Calculated properties

## rhombohedral AgBiClP in R3m
PET-MAD-S 1.6+D3(BJ) (machine-learned potential) results
remark: without LO-TO splitting
maximum zone-center phonon frequency (no LO-TO splitting): 295 cm⁻¹

## MnFeNi2 in Pmmm
MACE-MPA-0 (machine-learned potential) results
remark: not the ground state; without LO-TO splitting
maximum zone-center phonon frequency (no LO-TO splitting): 258 cm⁻¹

## rhombohedral PbSe<sub>2</sub>Zn in R3m
PET-MAD-S 1.6+D3(BJ) (machine-learned potential) results
remark: without LO-TO splitting
maximum zone-center phonon frequency (no LO-TO splitting): 256 cm⁻¹

## In2PSb in R3m
PET-OMat-S (machine-learned potential) results
remark: without LO-TO splitting
maximum zone-center phonon frequency (no LO-TO splitting): 277 cm⁻¹